Computed values

With rev-vdW-DF2, we obtain for the CH₃CHOH adsorbate on Mo(110) a net charge of the adsorbed species by Bader analysis of -0.50 e, a change in work function due to adsorption of one adsorbate per 1.12 nm² of -0.56 eV and a maximum harmonic vibrational wavenumber of the adsorbate of 3543 cm⁻¹.

Calculations on RuO(chd) adsorbed on Ru(10-15) (chd: 1,3-cyclohexadiene) with rev-vdW-DF2 yield a net charge of the adsorbed species by Bader analysis of -0.85 e, a change in work function due to adsorption of one adsorbate per 1.35 nm² of -0.44 eV and a maximum harmonic vibrational wavenumber of the adsorbate of 3022 cm⁻¹.

With r2SCAN+rVV10, we obtain for CoCp(CO)2 adsorbed on α-cristobalite SiO2(101) with 2.4 OSiMe3 and 2.4 OH per nm² (molecular adsorbate, areal density 0.61 nm⁻²) (remark: one of several forms of this termination) a net charge of the adsorbed species by Bader partitioning of 0.02 e and a vacuum level shift upon adsorption of -0.35 eV.

Calculations on cyclic CCH(O)CHCHCHCH₂ adsorbed on the Rh(211) surface with rev-vdW-DF2 yield a net charge of the adsorbed species by Bader analysis of -0.71 e, a change in work function due to adsorption of one adsorbate per 1.07 nm² of -0.68 eV and a maximum harmonic vibrational wavenumber of the adsorbate of 3013 cm⁻¹.